Calculated properties

When NaPdAs (I4/mmm) is calculated with r2SCAN, the mean atomic volume is 20.3 A^3/atom. We ran r2SCAN on tetragonal RbNi2AsP (P4/nmm) and found that its magnetization M is 0.00 μB/atom.